First-principles data

a-Al0.51Mg0.29Y0.2O0.936N0.28 was studied in r2SCAN (remark: a learned potential made the glass), where its static dielectric constant equals 10.5.

Within r²SCAN+rVV10, amorphous 20.1SiO2·5.8La2O3·74.1TeO2 (remark: a learned potential made the glass) is found to have a density of 5.104 g/cm³, a Young's modulus of 48.1 GPa, a mean coordination of the cations of 4.48, a mean bond length of 2.026 Å and a formation energy of -1.71 eV/atom.

amorphous Ge41Se59 was studied in r2SCAN (remark: a learned potential made the glass), where its static dielectric constant equals 13.6.

Within r2SCAN, a-Hf0.64Al0.36O1.257N0.375 (remark: a learned potential made the glass) is found to have a static dielectric constant of 16.7.

amorphous 54.4In2O3·21.1Al2O3·24.6SnO2 was studied in r2SCAN (remark: a learned potential made the glass), where its static dielectric constant equals 14.4.

amorphous 30.8Al2O3·46.2SnO2·15.4In2O3·7.7Ga2O3 was studied in r²SCAN with HSE06's shift (remark: a learned potential made the glass), where its theoretical Tauc gap equals 3.00 eV and its refractive index at 633 nm equals 1.920.

a-Zr0.8Y0.13Al0.07O1.093N0.538 was studied in r²SCAN with HSE06's shift (remark: a learned potential made the glass), where its theoretical Tauc gap equals 3.53 eV and its refractive index at 633 nm equals 2.375.

Within r²SCAN with HSE06's shift, amorphous 71.7ZnO·19.6SiO2·8.7Ga2O3 (remark: a learned potential made the glass) is found to have a refractive index at 633 nm of 1.855.

amorphous Si69Ta31 oxynitride with 36% N was studied in r2SCAN (remark: a learned potential made the glass), where its formation energy equals -2.139 eV/atom.

Within r2SCAN, Co68Si20B12 amorphous alloy (remark: a learned potential made the glass) is found to have a density of 7.632 g/cm³, a mean coordination of 12.2, a mean bond length of 2.440 Å and a formation energy of -0.113 eV/atom.

Within r2SCAN, amorphous 59SiO2·34ZrO2·7BaO (remark: a learned potential made the glass) is found to have a static dielectric constant of 8.73.

Within r²SCAN with HSE06's shift, a-Ge16Sb27Se57 (remark: a learned potential made the glass) is found to have a refractive index at 1550 nm of 3.326.